| formula | space group | method | theoretical direct band gap [eV] | observed |
|---|---|---|---|---|
| zirconium titanium selenide Zr2TiSe6 | P-3m1, no. 164 | HSE06 hybrid DFT | 0.89 | - |
| cobaltkieserite (CoSO4·H2O) | - | r2SCAN+U | 3.69 | - |
| Hf2CO2 | R-3m, no. 166 | r2SCAN+rVV10 | 2.44 | - |
| rubidium lutetium fluoride RbLuF4 | P-6, no. 174 | HSE06 hybrid DFT | 8.78 | - |
| WO3 | P4/nmm | HSE06 hybrid DFT | 1.74 | WO3 (P21/c): smallest direct gap = 3.5 eV (direct optical gap, photoelectrochemical) |
| rhodium tantalum oxide RhTaO4 | Cmmm, no. 65 | HSE06 hybrid DFT | 1.21 | - |
| Ac2SeS2 | Pnma | HSE06 hybrid DFT | 1.79 | - |
| cesium gold fluoride Cs3AuF6 | I4/m, no. 87 | HSE06 hybrid DFT | 3.33 | - |
| strontium oxide SrO | P63/mmc, no. 194 | HSE06 hybrid DFT | 4.53 | SrO (phase not stated): smallest direct gap = 5.79 eV (2 K, at X) |
| lithium molybdenum selenide LiMo3Se3 | Pmna, no. 53 | HSE06 hybrid DFT | 0.42 | - |
| cesium barium tantalum oxide CsBa2Ta3O10 | Amm2, no. 38 | HSE06 hybrid DFT | 3.51 | - |
| rubidium bromide RbBr3 | Pnma, no. 62 | HSE06 hybrid DFT | 3.37 | - |